Computed values

| compound | system | method | remark | ground-state q_Bader(Mo) [e] | Bader charge of Mo with the core hole (hole charge included) [e] |
|---|---|---|---|---|---|
| clean (110) surface of molybdenum | surface Mo atom (bonded to 10 Mo, and to O and S of the adsorbate; 0.1 Å above the adsorbate-free surface's top heavy atom) beside reacted MeSO3H (split into CH3OS (on Mo), O (on Mo) and OH (on Mo)), coverage 0.89 per nm² | r2SCAN on r2SCAN+rVV10 geometries | other products may be lower | 0.43 | -0.02 |